First-principles data

tetragonal BaSr₂MgO (space group P4/mmm, #123) was studied in r2SCAN meta-GGA (remark: doubtful: the cell and its end members may not have kept one structure), where its mixing enthalpy with respect to Pm3̄m Ba₃MgO and Pm3̄m Sr₃MgO equals 1.553 meV atom⁻¹. tetragonal Ba₂SrMgO (space group P4/mmm, #123) was studied in DFT-LDA (remark: doubtful: the cell and its end members may not have kept one structure), where its mixing enthalpy with respect to Pm3̄m Ba₃MgO and Pm3̄m Sr₃MgO equals 1.729 meV atom⁻¹.